1. niobium cluster (n = 6) on a bare GaN(10-10) substrate, lowest-lying isomer found, unreacted with the support: rev-vdW-DF2 (remark: the same calculation in r2SCAN+rVV10 missed its lab check; a larger cell may hold a lower, longer shape; rests on an intact structure that is metastable against reacting with the surface; the program warned about an electronic state; the flat form isn't level) binding energy per atom relative to free atoms (positive = bound) 5.96 eV
2. gaseous VCl3(NMe2), name: trichloro(dimethylamido)vanadium: CCSD(T)//ωB97X-D3(BJ) (remark: not checked against measurements; a large triples correction; spin-contaminated; the ion is at best metastable) adiabatic IE 7.95 eV